Relaxed structures from a DFT study of Al on In's site near the interface of amorphous Al2O3 on amorphous In3GaZn2O8

They can include metastable forms and reference structures, such as a clean host or a free molecule. Learned potentials proposed many of the starting structures, and made any amorphous part.

A periodic cell (Al53Ga10In29O158Zn20, charge -1, net moment 1 μB), relaxed in HSE06:
270
Lattice="11 0 0 0 11 0 0 0 26.1985" pbc="T T T"
O 7.551 9.473 0.218
O 0.343 10.063 0.182
In 8.233 3.535 0.399
O 5.528 7.19 0.577
In 2.597 3.751 0.651
Zn 6.957 0.237 0.791
Zn 3.608 0.342 0.764
O 9.258 5.173 1.003
Ga 5.746 5.311 1.03
O 6.003 3.192 1.109
In 3.462 7.472 1.089
O 1.307 7.71 1.117
In 9.389 9.083 1.074
O 3.878 5.227 1.401
In 0.121 5.992 1.424
Zn 0.064 2.413 1.604
O 9.189 2.264 1.694
O 3.274 9.671 1.731
O 3.301 2.036 1.902
Zn 1.336 9.715 1.947
O 1.057 3.977 2.259
O 5.874 0.14 2.398
O 9.472 7.486 2.394
O 0.873 0.797 2.56
O 8.869 10.503 2.557
O 6.548 5.671 2.721
Zn 8.487 5.721 2.718
In 5.375 2.131 2.758
O 3.908 7.26 3.138
Zn 4.135 5.171 3.422
Ga 10.335 0.086 3.494
Ga 2.355 1.544 3.478
Zn 8.885 2.708 3.536
O 0.573 6.489 3.601
O 0.255 9.438 3.631
In 4.25 9.431 3.587
O 7.173 1.963 3.944
O 9.452 4.491 4.019
Ga 10.208 7.727 4.112
In 7.258 10.705 4.147
O 4.756 3.504 4.153
O 6.142 8.93 4.165
O 3.525 0.341 4.275
In 0.661 4.419 4.316
Zn 2.313 7.087 4.294
O 10.043 1.475 4.608
In 6.444 6.9 4.572
O 2.677 5.256 4.835
O 1.781 2.575 4.896
O 8.547 7.142 4.993
O 2.924 8.685 5.223
Zn 1.174 9.491 5.402
In 6.309 2.895 5.612
O 8.8 10.178 5.608
O 6.866 5.001 5.681
O 10.83 8.1 5.895
Zn 4.317 0.544 6.033
O 6.332 0.51 5.972
In 8.967 4.96 6.069
In 3.101 3.929 6.291
O 0.116 4.86 6.285
O 5.186 6.942 6.258
In 9.164 1.064 6.488
Zn 1.188 1.599 6.557
O 4.515 2.422 6.626
O 8.105 2.951 6.772
In 8.86 8.399 6.832
O 1.162 10.657 6.894
Zn 0.357 6.575 7.077
In 3.869 8.211 7.106
Zn 5.874 5.481 7.328
O 10.608 2.053 7.499
O 4.329 10.256 7.538
O 9.341 6.412 7.652
O 2.135 2.829 7.801
O 1.765 7.757 7.882
O 7.189 8.755 8.024
In 6.465 10.755 7.957
O 4.165 4.755 8.089
Ga 0.92 9.472 8.247
O 8.371 0.566 8.4
In 4.035 2.547 8.738
O 10.173 9.161 8.832
In 7.761 2.772 8.886
O 5.966 1.683 8.951
O 6.81 4.829 8.952
In 0.367 2.985 9.147
O 4.379 8.022 9.224
Zn 8.626 5.585 9.264
In 3.934 10.091 9.69
O 9.415 3.817 9.769
Zn 2.186 7.508 9.839
O 3.292 1.009 9.935
In 6.512 8.165 9.923
O 1.843 9.611 9.857
In 4.782 5.263 10.076
In 9.34 0.066 10.158
O 5.991 10.212 10.186
O 10.956 1.262 10.348
O 1.732 3.837 10.433
O 8.448 7.194 10.432
Ga 10.091 8.056 10.371
O 4.548 3.308 10.696
O 0.447 6.902 10.672
Zn 1.611 0.399 10.771
Zn 6.022 1.282 10.912
O 8.012 1.604 10.924
O 3.132 6.364 11.071
O 5.931 6.558 11.234
Ga 2.957 2.928 11.588
O 9.875 9.511 11.556
In 9.207 2.936 11.922
In 1.321 5.361 11.897
Zn 7.8 6.397 12.168
O 2.136 1.458 12.308
In 4.297 7.548 12.353
O 3.354 9.563 12.433
O 10.791 3.99 12.53
O 5.308 1.216 12.694
O 7.977 4.558 12.707
O 5.997 8.641 12.792
O 2.872 4.238 12.87
Zn 5.092 10.355 13.041
Ga 9.966 8.974 13.327
O 10.092 1.382 13.364
O 8.641 7.653 13.48
Ga 0.926 1.375 13.634
O 0.69 8.418 13.836
Al 2.361 9.241 13.897
O 0.822 5.659 14.071
O 3.183 7.505 14.07
Ga 5.918 1.955 14.221
O 5.637 3.813 14.29
Al 7.411 4.17 14.309
Al 10.98 4.157 14.253
Zn 3.819 4.425 14.419
O 7.72 2.397 14.463
In 7.091 8.596 14.549
O 1.496 10.822 14.457
O 6.317 10.533 14.72
O 0.988 2.82 14.79
O 9.434 9.943 14.831
Al 0.771 7.075 15.006
In 9.184 1.089 15.234
O 9.558 4.386 15.318
O 7.306 5.622 15.408
O 3.013 9.319 15.648
O 4.048 5.758 15.921
O 10.19 7.254 15.867
Al 3.609 7.593 15.87
O 5.616 7.665 15.917
O 5.279 1.581 15.979
Al 8.979 5.955 16.02
Al 1.836 10.51 16.21
O 3.037 3.516 16.307
O 1.902 6.853 16.31
Al 9.754 8.963 16.3
Al 6.17 0.086 16.36
Al 5.765 5.855 16.407
Al 1.256 2.622 16.565
O 8.059 8.488 16.594
O 10.423 2.036 16.743
Al 2.39 5.17 16.73
O 7.865 0.406 16.804
O 2.091 1.107 16.846
O 0.297 9.724 16.901
Al 4.562 2.873 16.978
O 0.691 4.324 17.041
Al 9.796 3.636 17.272
O 5.73 4.197 17.259
O 5.486 9.836 17.392
Al 6.529 8.273 17.468
O 8.904 5.221 17.637
O 8.056 2.921 17.777
O 3.851 7.747 17.858
O 6.613 6.43 17.959
Al 7.271 4.473 18.12
O 2.604 10.245 18.192
Al 7.935 1.276 18.334
Al 4.089 9.391 18.353
O 4.202 2.033 18.461
O 2.565 5.293 18.478
Al 0.837 9.637 18.637
Al 2.55 1.115 18.693
O 1.449 2.577 18.735
Al 2.684 6.968 18.935
O 6.473 0.646 19.131
O 10.229 3.527 19.124
Al 1.085 4.383 19.06
O 1.32 8.027 19.15
O 6.806 8.567 19.226
O 10.147 9.127 19.24
O 9.329 0.922 19.359
O 0.05 5.795 19.429
O 0.796 0.229 19.51
Al 10.889 1.878 19.467
Al 7.198 6.841 19.684
O 7.476 4.769 19.869
Al 9.431 5.074 19.874
Al 10.651 7.473 19.889
Al 5.072 1.571 19.965
O 8.913 6.845 20.006
O 4.518 9.385 20.13
Al 9.472 10.386 20.236
Al 6.366 10.022 20.266
O 3.334 0.899 20.392
O 3.41 6.816 20.538
O 1.815 4.33 20.882
O 5.913 6.425 20.859
O 5.903 2.862 20.963
O 7.961 10.242 21.036
O 0.447 1.929 21.215
Al 6.124 4.667 21.307
Al 4.808 7.795 21.289
Al 0.952 0.219 21.422
O 5.559 0.396 21.352
O 2.061 9.844 21.52
Al 3.777 10.504 21.466
O 9.818 4.672 21.575
Al 2.919 5.518 21.617
O 0.125 7.47 21.602
O 10.407 10.439 21.703
O 6.152 8.824 21.936
Al 1.342 3.12 22.068
O 4.337 4.599 22.188
Al 6.505 1.701 22.3
Al 1.676 8.181 22.368
Al 0.076 5.785 22.474
O 3.6 8.301 22.57
Al 7.531 9.616 22.627
O 8.16 2.329 22.676
O 7.16 4.883 22.816
O 1.851 6.324 22.768
O 2.734 2.45 22.996
Al 8.817 4.161 22.951
O 0.589 4.065 23.306
O 3.96 10.947 23.263
O 1.004 0.445 23.393
O 8.952 8.935 23.432
Al 10.43 10.027 23.399
O 6.984 0.107 23.519
Al 4.125 3.423 23.497
O 5.565 2.406 23.667
O 9.758 5.917 23.702
O 0.719 8.832 23.835
Al 2.629 0.886 23.855
O 4.971 6.457 24.045
Al 6.516 5.786 24.218
Al 4.103 7.919 24.2
Al 8.577 1.587 24.25
Al 5.386 10.819 24.318
Al 9.205 7.412 24.376
O 9.822 0.349 24.529
O 9.331 3.389 24.582
O 7.511 7.15 24.801
O 5.344 9.117 24.788
Al 0.071 3.829 24.954
Al 0.521 0.593 25.34
O 3.998 3.397 25.279
O 2.777 8.047 25.329
O 2.338 0.614 25.526
O 7.455 1.805 25.616
Al 5.671 2.579 25.569
O 6.582 4.655 25.572
Al 0.976 8.413 25.603
O 5.174 0.768 25.802
O 0.426 2.307 25.834
O 10.217 7.793 25.753
Al 6.508 8.234 25.796
O 1.022 4.918 25.958

A periodic cell (Al105Ga20In59O316Zn40), relaxed in HSE06:
540
Lattice="11 11 0 -11 11 0 0 0 26.1985" pbc="T T T"
O -3.459 9.474 0.243
O 7.538 9.457 0.245
O 0.329 10.065 0.203
O 0.328 21.051 0.208
In -2.763 3.518 0.404
In -2.748 14.524 0.391
O -5.466 7.193 0.615
O 5.531 7.176 0.609
In 2.587 3.746 0.665
In 2.586 14.753 0.654
Zn -4.071 11.232 0.802
Zn 6.923 11.216 0.797
Zn -7.395 11.337 0.776
Zn 3.587 11.336 0.762
O -1.749 5.155 1.034
Ga -5.255 5.31 1.044
O -1.758 16.171 1.029
In 3.462 7.462 1.093
O 1.309 7.712 1.133
In -1.617 9.092 1.08
O -5.003 14.198 1.141
O 5.992 14.185 1.127
Ga -5.257 16.296 1.05
In 3.466 18.467 1.101
O 1.31 18.702 1.138
In -1.622 20.075 1.086
O 3.872 5.218 1.422
In 0.104 6.008 1.418
O 3.875 16.222 1.414
In 0.106 16.997 1.422
Zn 0.058 2.413 1.617
Zn 0.062 13.408 1.609
O -1.813 2.249 1.711
O 3.269 9.67 1.743
O -1.811 13.262 1.711
O -7.73 9.67 1.754
O -7.693 13.03 1.926
O 3.296 13.03 1.913
Zn -9.668 9.702 1.954
Zn 1.331 9.711 1.953
O 1.058 3.964 2.28
O 1.052 14.974 2.269
O -1.53 7.485 2.397
O -5.134 11.136 2.431
O 5.863 11.117 2.429
O -1.539 18.482 2.417
O -2.135 10.496 2.585
O 8.863 10.484 2.587
O -10.126 11.79 2.575
O 0.865 11.793 2.578
O -4.463 5.668 2.748
Zn -2.522 5.717 2.733
Zn -2.529 16.718 2.732
In -5.631 13.133 2.78
In 5.366 13.117 2.765
O -4.47 16.667 2.761
O 3.909 7.261 3.146
O -7.085 7.259 3.155
Zn 4.134 5.171 3.428
Zn 4.129 16.16 3.422
Zn -2.122 2.696 3.545
Ga -0.668 11.082 3.513
Ga 10.337 11.081 3.494
Ga -8.644 12.533 3.486
Ga 2.35 12.537 3.481
Zn -2.115 13.703 3.546
O 0.57 6.488 3.608
In -6.744 9.436 3.593
O 0.257 9.435 3.641
In 4.26 9.431 3.58
O 0.574 17.493 3.617
O 0.254 20.433 3.643
O -1.555 4.479 4.032
O 7.165 12.95 3.952
O -3.83 12.96 3.961
O -1.556 15.489 4.034
Ga -0.794 7.728 4.109
Ga -0.797 18.723 4.127
O -4.864 8.934 4.197
O 6.133 8.921 4.204
In -3.74 10.702 4.162
In 7.261 10.69 4.163
O -6.255 14.505 4.189
O 4.743 14.492 4.166
In 0.655 4.423 4.319
Zn 2.311 7.089 4.287
O -7.47 11.34 4.303
O 3.514 11.33 4.284
In 0.655 15.425 4.315
Zn 2.32 18.087 4.304
O -0.968 1.456 4.619
In -4.567 6.902 4.577
In 6.441 6.895 4.6
O -0.961 12.472 4.628
O 2.675 5.261 4.846
O 2.676 16.252 4.837
O 1.778 2.572 4.896
O 1.772 13.571 4.897
O -2.459 7.138 4.988
O -2.458 18.134 5.021
O -8.068 8.69 5.238
O 2.932 8.679 5.229
Zn 1.183 9.481 5.401
Zn 1.175 20.481 5.402
O -2.181 10.172 5.601
O 8.788 10.161 5.638
In -4.68 13.884 5.631
In 6.302 13.882 5.614
O -4.141 4.993 5.675
O -4.135 15.992 5.707
O -0.169 8.094 5.893
O -0.172 19.095 5.905
O -4.645 11.501 6.007
Zn 4.319 11.517 6.033
O 6.333 11.493 5.985
In -2.04 4.958 6.067
Zn -6.665 11.517 6.058
In -2.03 15.969 6.073
In 3.119 3.886 6.243
O 0.11 4.856 6.288
O -5.832 6.94 6.256
O 5.179 6.923 6.285
In 3.098 14.894 6.259
O 0.118 15.857 6.288
Zn 1.172 1.59 6.542
In -1.844 12.044 6.502
In 9.159 12.046 6.498
Zn 1.161 12.593 6.548
O -6.472 13.404 6.63
O 4.506 13.396 6.614
O -2.903 2.938 6.762
In -2.129 8.396 6.822
O -2.882 13.946 6.776
O -9.855 10.655 6.886
O 1.168 10.651 6.888
In -2.13 19.395 6.869
Zn 0.36 6.573 7.069
In 3.87 8.212 7.112
In -7.109 8.25 7.12
Zn 0.37 17.572 7.077
Zn -5.145 5.471 7.305
Zn -5.131 16.461 7.348
O -0.403 2.067 7.478
O 4.323 10.246 7.548
O -0.403 13.029 7.521
O -1.665 6.406 7.639
O -6.675 10.282 7.602
O -1.653 17.402 7.662
O 2.134 2.82 7.769
O 2.122 13.819 7.784
O 1.775 7.756 7.869
O 1.776 18.756 7.873
O -3.825 8.74 7.957
O 7.185 8.738 8.049
In 6.457 10.741 7.972
In -4.551 10.756 8.013
O 4.171 4.722 8.119
O 4.158 15.723 8.064
Ga 0.923 9.469 8.243
Ga 0.925 20.461 8.236
O -2.63 11.55 8.42
O 8.365 11.552 8.407
In -6.982 13.543 8.722
In 4.01 13.521 8.717
O -0.821 9.141 8.809
O -0.824 20.13 8.8
O -4.191 4.818 8.912
O 5.95 12.684 8.928
In -3.205 13.766 8.88
In 7.747 13.771 8.868
O -5.03 12.712 8.951
O -4.182 15.818 8.967
In 0.355 3.002 9.118
O -6.619 8.007 9.2
O 4.362 8.024 9.239
In 0.374 13.971 9.155
Zn -2.378 5.583 9.255
Zn -2.367 16.582 9.276
O -1.59 3.823 9.729
In 3.933 10.088 9.716
Zn 2.214 7.501 9.828
In -4.461 8.118 9.84
O -9.164 9.63 9.84
O -1.564 14.823 9.753
Zn 2.227 18.508 9.825
O 1.838 9.605 9.854
In -7.029 10.072 9.854
O 3.278 12 9.934
In 6.516 8.178 9.962
O -7.688 12.036 9.976
In 4.767 16.221 10.036
In 4.804 5.231 10.096
O -4.923 10.145 10.185
O 5.994 10.217 10.171
In -1.698 11.077 10.198
In 9.285 11.094 10.192
O -0.085 1.279 10.306
O 1.783 3.772 10.399
O -2.528 7.198 10.404
Ga -0.881 8.053 10.357
O -0.063 12.254 10.359
O 1.754 14.829 10.423
O -2.545 18.19 10.434
Ga -0.901 19.056 10.354
O 0.472 6.885 10.63
Zn -9.435 11.435 10.658
O -6.405 14.268 10.735
O 4.558 14.269 10.684
O 0.475 17.925 10.661
Zn 1.594 11.388 10.779
Zn 5.952 12.405 10.914
Zn -5.042 12.629 10.938
O -3.01 12.655 10.922
O 7.963 12.651 10.895
O 3.162 17.34 11.049
O 3.155 6.336 11.067
O -5.029 6.507 11.123
O 5.935 6.55 11.224
O -1.131 9.509 11.542
O -1.19 20.52 11.524
Ga -8.043 13.828 11.576
Ga 2.961 13.92 11.599
In -1.846 2.983 11.903
In 1.364 5.326 11.856
In -1.773 13.935 11.938
In 1.346 16.368 11.891
O -7.28 9.512 12.019
Zn -3.167 6.456 12.17
Zn -3.202 17.372 12.165
In -6.543 7.455 12.304
In 4.299 7.562 12.343
O -8.899 12.352 12.306
O 2.124 12.457 12.302
O -0.187 3.971 12.44
O 3.362 9.578 12.416
O -0.192 15.007 12.511
O -3.056 4.59 12.643
O 6 8.667 12.732
O -5.647 12.176 12.689
O 5.291 12.261 12.706
O -3.039 15.534 12.681
O -4.786 8.492 12.764
Zn -5.479 10.287 12.789
O 2.871 4.149 12.851
O 2.902 15.244 12.863
Zn 5.101 10.389 13.038
O -0.987 1.41 13.303
Ga -1.01 8.986 13.329
Ga -1.125 19.975 13.306
O -0.909 12.376 13.354
O -2.265 7.618 13.507
O -2.421 18.644 13.471
Ga 0.831 1.452 13.59
Ga 0.927 12.38 13.644
In -8.561 9.433 13.654
O 0.578 19.38 13.748
O 0.715 8.437 13.813
Al 2.375 9.258 13.895
O 0.819 5.687 13.988
O 3.381 18.524 14.018
O 3.198 7.512 14.056
O 0.847 16.668 14.058
Al -0.07 4.214 14.162
Ga -5.087 12.958 14.221
Ga 5.898 13.057 14.212
Al -0.02 15.176 14.241
Al -3.489 4.234 14.313
O -5.355 14.807 14.267
O 5.68 14.905 14.285
Al -3.557 15.163 14.314
Zn 3.816 4.409 14.404
O 7.709 13.428 14.439
Zn 3.852 15.5 14.409
In 7.034 8.576 14.547
O 1.513 10.835 14.462
O -3.282 13.381 14.456
In -3.845 8.518 14.61
O -9.66 10.96 14.552
O 0.931 2.888 14.739
O -4.627 10.468 14.686
O 6.28 10.506 14.714
O -1.546 9.939 14.842
O 9.395 9.953 14.819
O 0.98 13.834 14.78
Al 0.778 7.079 14.967
Al 0.716 18.098 14.975
O -1.561 4.479 15.081
In -1.82 12.082 15.239
In 9.134 12.095 15.207
O -1.489 15.41 15.235
O -3.711 5.717 15.384
O -3.72 16.632 15.389
O 3.008 9.311 15.646
O -7.95 9.39 15.722
O 4.038 5.741 15.909
O -0.784 7.258 15.864
Al -7.375 7.645 15.865
Al 3.601 7.582 15.868
O 5.592 7.659 15.917
O 4.045 16.794 15.933
O -0.844 18.261 15.854
Al -2.018 5.975 15.976
O -5.375 7.695 15.959
O -5.743 12.549 15.953
O 5.264 12.61 15.953
Al -2.047 16.954 16.002
Al 1.847 10.517 16.222
O 1.903 17.899 16.229
O 3.012 3.503 16.283
O 1.896 6.827 16.276
Al -1.22 8.96 16.314
Al -9.197 10.528 16.258
Al -4.833 11.053 16.314
Al 6.137 11.096 16.34
O 3.024 14.549 16.306
Al -1.276 19.975 16.294
Al 5.752 5.842 16.404
Al -5.233 5.877 16.413
Al 1.204 2.633 16.497
O -2.912 8.481 16.632
O 8.033 8.493 16.589
Al 1.257 13.644 16.558
O -0.627 2.07 16.683
Al 2.373 5.155 16.73
O -0.585 13.05 16.727
Al 2.372 16.213 16.706
O -3.154 11.404 16.798
O 7.83 11.422 16.795
O 2.091 12.125 16.842
O 0.308 9.732 16.91
O -8.972 12.14 16.888
O 0.264 20.722 16.925
Al -6.456 13.853 16.963
Al 4.551 13.898 16.973
O 0.662 15.343 17.022
O 0.652 4.302 17.05
O -5.279 15.176 17.243
O 5.738 15.21 17.245
Al -1.216 14.628 17.299
Al -1.224 3.593 17.393
O 5.47 9.842 17.386
O -5.503 9.851 17.411
Al -4.459 8.286 17.501
Al 6.512 8.275 17.47
O -2.1 5.183 17.561
O -2.115 16.208 17.608
O -2.952 13.911 17.785
O 8.039 13.911 17.834
O 3.837 7.743 17.86
O -7.166 7.769 17.867
O -4.375 6.43 17.979
O -4.404 17.421 17.955
Al -3.732 4.485 18.126
Al -3.743 15.462 18.118
O -8.425 10.271 18.221
O 2.602 10.252 18.184
Al -6.928 9.419 18.344
Al -3.08 12.263 18.335
Al 7.915 12.255 18.348
Al 4.082 9.39 18.357
O 2.548 5.286 18.478
O -6.81 13.032 18.458
O 4.205 13.049 18.457
O 2.532 16.328 18.457
Al 0.839 9.636 18.645
Al -8.471 12.141 18.718
Al 2.549 12.129 18.688
O 1.438 13.589 18.729
Al 0.813 20.639 18.666
O 1.421 2.58 18.829
Al 2.683 6.959 18.947
Al 2.684 17.987 18.952
Al 1.089 4.375 19.101
O 6.458 11.629 19.149
O -0.784 14.525 19.134
Al 1.078 15.395 19.06
O -0.801 3.514 19.189
O 1.318 8.019 19.153
O 6.786 8.56 19.23
O -4.531 11.652 19.16
O 1.307 19.029 19.17
O -4.19 8.57 19.255
O -0.85 9.122 19.25
O -0.87 20.119 19.268
O 0.036 5.778 19.45
O -1.673 11.911 19.351
O 9.318 11.915 19.372
O 0.03 16.79 19.445
O 0.8 11.232 19.514
Al -0.115 12.876 19.471
Al -0.122 1.871 19.552
O -10.237 11.218 19.57
Al -3.8 6.841 19.705
Al -3.815 17.833 19.683
O -3.513 4.78 19.88
Al -1.576 5.072 19.946
Al -0.345 7.468 19.901
O -3.534 15.766 19.868
Al -1.584 16.068 19.901
Al -0.363 18.468 19.907
O -2.084 6.842 20.028
Al -5.939 12.577 19.97
Al 5.067 12.576 19.967
O -2.103 17.837 20.018
O -6.49 9.398 20.136
O 4.508 9.386 20.138
Al -1.538 10.38 20.24
Al -4.641 10.033 20.281
Al 6.359 10.019 20.277
Al 9.469 10.383 20.261
O -7.669 11.912 20.407
O 3.336 11.904 20.386
O 3.414 17.812 20.546
O 3.401 6.808 20.551
O 1.808 4.337 20.92
O -5.084 6.429 20.883
O 5.904 6.424 20.868
O 1.821 15.329 20.881
O -5.116 13.872 20.972
O 5.898 13.869 20.971
O -3.044 10.247 21.053
O 7.952 10.234 21.051
O 0.445 12.928 21.218
O 0.424 1.919 21.29
Al -6.197 7.804 21.294
Al 4.799 7.798 21.293
Al -4.886 15.671 21.319
Al 6.118 15.672 21.328
Al 0.944 11.218 21.421
O -5.448 11.406 21.377
O 5.552 11.402 21.371
O 2.062 9.85 21.535
Al -7.227 10.517 21.477
Al 3.776 10.515 21.469
Al -10.067 11.205 21.471
O -1.183 4.664 21.627
O 0.133 7.46 21.616
O -8.939 9.846 21.557
O -1.194 15.664 21.596
Al 2.917 16.519 21.627
O 0.116 18.463 21.62
Al 2.915 5.525 21.651
O -0.597 10.433 21.706
O 10.387 10.427 21.743
O -4.861 8.836 21.958
O 6.139 8.826 21.951
Al 1.344 3.119 22.103
Al 1.345 14.119 22.067
O 4.33 4.602 22.22
O 4.335 15.603 22.21
Al -4.513 12.718 22.301
Al 6.492 12.709 22.305
Al 1.675 8.181 22.384
Al 1.67 19.172 22.386
Al 0.082 5.783 22.516
Al 0.07 16.778 22.49
O -7.405 8.28 22.586
O 3.595 8.289 22.582
Al -3.47 9.615 22.64
Al 7.525 9.605 22.64
O -2.855 13.323 22.687
O 8.148 13.321 22.697
O -3.845 4.878 22.841
O 1.853 6.329 22.807
O -3.847 15.876 22.829
O 1.845 17.316 22.78
Al -2.196 4.137 22.985
O -8.271 13.435 23.026
O 2.732 13.441 23.002
Al -2.195 15.138 22.966
O 0.602 4.069 23.342
O -7.041 10.94 23.285
O 3.954 10.94 23.276
O 0.593 15.056 23.311
O -2.049 8.931 23.445
Al -0.572 10.026 23.403
O -10.007 11.424 23.44
O 0.986 11.443 23.406
Al -0.587 21.005 23.433
O 6.993 11.102 23.546
Al -6.883 14.416 23.521
Al 4.117 14.418 23.511
O -2.064 19.917 23.463
O -3.999 11.109 23.553
O -1.231 5.916 23.745
O -5.441 13.402 23.689
O 5.558 13.4 23.686
O -1.234 16.902 23.732
O 0.714 8.832 23.852
Al -8.375 11.87 23.883
Al 2.617 11.876 23.859
O 0.706 19.811 23.86
O -6.032 6.451 24.101
O 4.967 6.45 24.09
Al -4.483 5.784 24.243
Al -6.898 7.917 24.215
Al 4.099 7.914 24.21
Al -4.489 16.77 24.235
Al -5.612 10.82 24.334
Al 5.381 10.81 24.328
Al -2.472 12.534 24.25
Al 8.538 12.537 24.26
Al -1.795 7.413 24.396
Al -1.798 18.392 24.401
O -1.192 11.336 24.545
O -1.677 3.374 24.608
O 9.805 11.329 24.563
O -1.677 14.376 24.595
O -3.488 7.149 24.824
O -5.659 9.118 24.809
O 5.343 9.109 24.804
O -3.489 18.125 24.831
Al 0.061 3.825 24.976
Al 0.062 14.824 24.953
O 2.776 8.051 25.346
Al 0.506 11.593 25.344
O -7.009 14.392 25.306
O 3.99 14.388 25.297
Al 0.511 0.586 25.357
O 2.777 19.049 25.351
O 2.324 11.604 25.532
O -4.411 4.655 25.602
Al 0.975 8.415 25.616
O -8.67 11.603 25.557
O -3.556 12.799 25.642
O 7.439 12.792 25.64
Al -5.33 13.588 25.591
Al 5.66 13.568 25.586
O -4.425 15.631 25.588
Al 0.974 19.402 25.621
O -0.783 7.79 25.779
Al -4.497 8.231 25.813
Al 6.501 8.215 25.81
O -5.828 11.767 25.826
O 5.165 11.754 25.82
O 0.427 13.307 25.847
O -0.786 18.773 25.786
O 0.428 2.303 25.856
O 1.011 4.915 25.986
O 1.007 15.914 25.969
